Computed values

Calculations on In3Se4 (R-3m) with r2SCAN+D4+SOC (remark: doubtful: it includes the strain energy of another functional's geometry) yield an energy of formation of -0.7 eV/atom.
With r2SCAN+rVV10, we obtain for Al2PtTi (P4/mmm, no. 123) a density of states within about 0.2 eV of the Fermi level of 0.337 states/eV per atom and a mean Fermi velocity of 4.411 10⁵ m/s.
With r²SCAN, we obtain for Pt (Fm-3m) an elastic constant C44 of 54.92 GPa, a Poisson's ratio (Hill average) of 0.414, a longitudinal speed of sound in a polycrystal of 4.001 km/s, a transverse speed of sound in a polycrystal of 1.534 km/s and an elastic Debye temperature of 208.7 K. In experiments on Pt (Fm-3m), the C44 is 76.5 GPa (single crystal, 300 K), the Poisson's ratio is 0.387 (annealed), the longitudinal speed of sound is 3.96 km/s (polycrystal, 293 K), the transverse speed of sound is 1730 m/s (293 K) and the Debye temperature is 225 K.
Calculations on CoSr2SbO6 (I4/m, no. 87) with LDA (remark: not the ground state) yield a density of states within about 0.2 eV of the Fermi level of 0.436 states/eV per atom, a spin polarisation near the Fermi level of -25.97 % and a largest spin moment on one atom of 0.208 μB.